DFT results

Q: What does PET-OMat-S (machine-learned potential) give for Ba4Sn2Bi5 in P2/m, monoclinic (remark: without LO-TO splitting)?
A: The highest phonon wavenumber at q = 0 (without LO–TO splitting) is 129 cm-1.

Q: What does MS-PBEl give for Nb2MoO8 in Cmm2 (at 2.5 GPa)?
A: The V/N is 14.1 Å3/atom.

Q: What does GGA-PBEsol give for MgLa2Co2 in Cmmm, orthorhombic?
A: The V/N is 22.8 Å3/atom.

Q: What does HSE06+BSE give for NaSrSnNbO6 in F-43m, cubic?
A: The binding energy Eb of the lowest-energy direct exciton is 1.191 eV and the refractive index at 589 nm including excitonic effects is 2.103.

Task: estimate the MACE-MPA-0 (machine-learned potential) result for Bi2Sc2O in P4/mmm, tetragonal (at 8 gigapascals).
Answer: V/N 20.8 Å3/atom

Task: estimate the LDA result for Mn3AlB4 in Pmmm (+2% biaxial strain in the (001) plane).
Answer: energy difference ΔE with respect to the unstrained lattice 10.23 meV/atom and mean in-plane normal stress in the tension-positive convention 10.06 GPa

Q: What does GGA-PBEsol give for Rh5TlAl4 in P4/mmm, tetragonal?
A: The V/N is 14.0 Å3/atom.

Task: estimate the HSE result for ordered Hg0.2Zn0.8S0.6Se0.4 in Imm2, orthorhombic ((100) in-plane biaxial strain of +2.4%).
Answer: calculated Eg (direct) 1.756 eV, energy difference ΔE with respect to the unstrained lattice 9.406 meV/atom and mean in-plane normal stress in the tension-positive convention 2.840 GPa

Q: What does vdW-DF2 give for LaMo2SiGeC in P4mm, tetragonal?
A: The formation energy is -0.34 eV per atom.

Task: estimate the SevenNet-l3i5 (machine-learned potential) result for RbHg4Bi3 in P4/mmm, tetragonal.
Answer: formation energy -0.10 eV per atom

Task: estimate the GGA-PBEsol result for Mg3W2N6 in I4/mmm, tetragonal.
Answer: V/N 12.0 Å3/atom

Task: estimate the v2-sregTM result for Hf2VSe4Te2 in C2/m, monoclinic.
Answer: near-Fermi-level density of states (DOS, window half-width ≈ 0.2 eV) 0.358 states/eV per atom, spin polarisation in the vicinity of the Fermi level 51.23 % and largest atomic spin magnetic moment 1.508 Bohr magnetons

Q: What does Stillinger-Weber (force field) give for ordered Cd0.2Hg0.4Zn0.4S in R3m, rhombohedral?
A: The incompressibility is 81 GPa.

Q: What does TASK give for Ba2CaSe3 in P-3m1 (on the lattice of Ba2CaS3)?
A: The calculated Eg (direct) is 3.394 eV.

Task: estimate the GGA-PBEsol result for HfMn2Cu3 in P4/mmm, tetragonal.
Answer: near-Fermi-level density of states (DOS, window half-width ≈ 0.4 eV) 0.946 states/eV per atom, frequency of the highest optical mode at Γ in the computed cell 264.8 cm-1 and largest atomic spin magnetic moment 3.296 Bohr magnetons

Task: estimate the BEEF-vdW result for Sc3SbSe2Te4 in Pm, monoclinic.
Answer: electron effective mass m* 0.79 m0

Q: What does GGA-PBEsol give for ZrSnSi2O8 in I-4, tetragonal ((001) in-plane biaxial strain of +3%)?
A: The electron effective mass m* is 0.45 m0.

Q: What does PET-OMAD-S (machine-learned potential) give for CuAlSiTe4 in I-4, tetragonal ((001) in-plane biaxial strain of -3%)?
A: The V/N is 27.7 Å3/atom.

Q: What does r²SCAN give for ordered Ba1.5Sr0.5GeO3 in P-3m1, trigonal?
A: The V/N is 18.6 Å3/atom.

Q: What does GW (G0W0 from r2SCAN) give for SrLi2Se2 in I41/amd, tetragonal?
A: The calculated band gap is 4.05 eV.

Q: What does GGA-PBEsol give for BaVCoP2 in I-4m2 (at 1.5 GPa)?
A: The V/N is 18.0 Å3/atom.

Q: What does r²SCAN give for Ta2Co in I4/mcm, tetragonal ((110) in-plane biaxial strain of +1%)?
A: The energy difference ΔE with respect to the unstrained lattice is 2.890 meV/atom and the mean in-plane normal stress in the tension-positive convention is 2.841 GPa.

Q: What does MS-PBEl give for CrCoGe in P-62m (remark: doubtful: it includes the strain energy of another functional's geometry)?
A: The formation energy is -0.10 eV per atom.

Task: estimate the HSE06+D3 result for SiH4 in I-43m (-2.4% biaxial strain in the (111) plane) (remark: doubtful).
Answer: electron effective mass m* 0.85 m0